Calculated properties

When CaIn2Si2 (P4mm, No. 99) is calculated with optB88-vdW, the density of electronic states g(E) within roughly 0.4 eV on either side of the Fermi level is 0.210 states/eV per atom. When substitutional hafnium on the titanium site in LiLaTi2O6 (Pmm2, No. 25) (substituted fraction x = 1/8) is calculated with r²SCAN, the computed largest gap near EF is 2.668 eV and the computed electronic gap between occupied and empty levels is 2.668 eV. When MgZn3O4 (Pm-3m, No. 221) is calculated with GGA-PBE, the cell volume per atom is 10.0 Å^3/atom. When Cu3TaSeS3 (R3m, No. 160) is calculated with r²SCAN, the hole eff. mass (directional harmonic avg.) is 0.727 mₑ. When the (11-20) HgZnTe2 surface (P3m1, No. 156) (film 8.9 angstroms in thickness) is calculated with RPBE+D3(BJ), the computed band gap is 1.62 eV. We ran GGA-PBE on the (010) surface of Ca2PdCd (Amm2) (8.3 Å film) and found that its density of electronic states g(E) within roughly 0.2 eV on either side of the Fermi level is 0.594 states/eV per atom. When Sb substituting for Si in Pt4GeSi (C2/m) (1 in 4) is calculated with PET-OMat-S (machine-learned potential), the substitutional energy is 1.76 eV. We ran HSE on the (11-20) surface of MgCd2O3 (P3m1) (3.5 Å film) and found that its computed band gap is 3.07 eV. When the (100) surface of alpha-As2Te3 (C2/m) (7.0 Å film) is calculated with GGA-PBEsol, the CBM depth below vacuum is 4.33 eV. We ran RPBE on the (010) surface of In2AlP2As (Imm2) (12.4 Å film) (remark: doubtful: it includes the strain energy of another functional's geometry) and found that its surface energy σ is 0.49 J/m^2. When a two-dimensional crystal of BiSb3Te6 (Pm, No. 6) (2-layer) is calculated with MACE-MPA-0+D3(BJ) (machine-learned potential), the cleaving energy is 0.50 J/m^2. When substitutional magnesium on the zinc site (next to 9 Al and 3 Zn) in Zn3Al5 (P2/m, No. 10) (x_Mg = 16.7%) is calculated with WC, the density of electronic states g(E) within roughly 0.4 eV on either side of the Fermi level is 0.347 states/eV per atom. We ran GGA-PBEsol on the (10-10) ZrTa2C3 surface (P-3m1, No. 164) (film 5.5 angstroms in thickness) and found that its surface energy σ is 4.02 J/m^2. We ran GGA-PBE on the (110) zinc-blende GaP surface (F-43m, No. 216) (film 15.6 angstroms in thickness) and found that its average nearest-neighbour interatomic distance is 2.368 Å, its extent of the slab's atomic coordinates along the surface normal is 14.04 Å and its shortest interatomic contact is 2.343 Å. When La2Pd2Cd (P4/mbm, No. 127) is calculated with MACE-MPA-0 (machine-learned potential), the enthalpy of formation is -0.78 eV atom⁻¹. When the (010) orthorhombic CaF2 surface (film 5.5 angstroms in thickness) is calculated with GGA-PBE, the VBM depth below vacuum is 8.52 eV. When CaF2 (Fm-3m) is measured, the ionisation energy is 11.96 eV (printed as work function, Fermi energy plus half the gap).